Compound & Space group & Case & Theory & Remark & E$_{vac}$ − E$_F$ [eV] & experiment \\
\hline
copper & - & (111) film, thickness ~10 Å, Ag replacing the outermost Cu atoms & PBEsol & - & 4.86 & - \\
Cu$_2$SeBr (11-20) surface & R3m & 3.9 Å thick film & PBE+D3 & - & 5.56 & - \\
PdSn$_4$ (001) surface & Ccce & 9.6 Å thick film & r2SCAN & - & 4.51 & - \\
CaLa$_5$ (010) surface & C2/m & 5.6 Å thick film & PBEsol & - & 2.03 & - \\
NbN & - & (10-10) film, about 8 Å thick, with Ta for the outermost Nb & r2SCAN+SOC & - & 4.07 & - \\
WTiO$_4$ (100) surface & Pmn2$_1$ & 7.1 Å thick film & PBEsol & - & 3.71 & - \\
γ-magnesium silver antimonide (110) surface & - & 11.4 Å thick film & PBEsol & - & 4.22 & - \\
ScAl$_2$P$_3$ (11-20) surface & P-6m2 & 5.4 Å thick film & PBE & - & 4.55 & - \\
Ti$_4$CS (100) surface & I-4m2 & 6.7 Å thick film & PBEsol & - & 3.55 & - \\
BiInAsSb (11-20) surface & R3m & 8.2 Å thick film & PBEsol & - & 4.07 & - \\
Ni$_2$GeSi (010) surface & P2$_1$/m & 3.4 Å thick film & PBEsol & - & 4.60 & - \\
HfN & P63/mmc & (10-10) surface, 5.5 Å film & PBEsol & - & 3.32 & HfN (Fm-3m): work function = 3.7 eV \\
Nb$_2$CN (100) surface & Imm2 & 4.5 Å thick film & PBE & - & 3.92 & - \\
HfZr (11-20) surface & P-6m2 & 4.8 Å thick film & AM05 & - & 2.64 & - \\
anti-CdI2-type dititanium oxide (10-10) surface & - & 5.2 Å thick film & PBE & - & 3.56 & - \\
Fe$_3$CoB$_2$ (110) surface & Fmm2 & 3.6 Å thick film & PBE & - & 4.24 & - \\
alpha′-Ag$_3$In (111) surface & - & 9.8 Å thick film & PW91 & - & 4.41 & - \\
iron & - & (001) film, ≈13-Å-thick layer & PBE & - & 3.91 & - \\
ZrSnTe$_4$ & - & sheet & r2SCAN+D3(BJ) & - & 5.44 & - \\
WGeSi (110) surface & I4mm & 4.6 Å thick film & rev-vdW-DF2 & - & 4.69 & - \\
Au4Ag & Immm & (001) surface, 22.1 Å film & PBE & - & 4.93 & - \\
gold & - & (001) film, ≈10-Å-thick layer & r2SCAN & - & 5.08 & - \\
Ti$_2$Te$_2$P & R-3m & sheet, 3L & LDA & - & 5.21 & - \\
TiW$_2$ (010) surface & Cmmm & 20.2 Å thick film & rev-vdW-DF2 & - & 4.69 & - \\
VS2 & P-3m1 & sheet, 2 layers & PW91 & - & 5.45 & - \\
Ni$_2$TlS$_2$ (101) surface & I4/mmm & 7.1 Å thick film & LDA & - & 4.84 & - \\
FeCo$_2$Pt$_3$ (110) surface & P4/mmm & 7.5 Å thick film & PBEsol & - & 5.14 & - \\
Cd$_3$In (10-10) surface & R-3m & 5.8 Å thick film & r2SCAN & - & 4.01 & - \\
InBiPCl & R3m & sheet, 1 monolayer & PBE+D3(BJ) & doubtful & 5.16 & - \\
LiAg (10-10) surface & P6$_3$/mmc & 5.1 Å thick film & PBEsol & - & 3.45 & - \\
PdNi5 & - & (100) film, about 8 Å thick ({110} on the underlying cubic axes), with Mn for the outermost Ni & PBE & - & 3.28 & - \\
WRuO$_4$ (100) surface & Cmmm & 6.8 Å thick film & PBEsol & - & 5.65 & - \\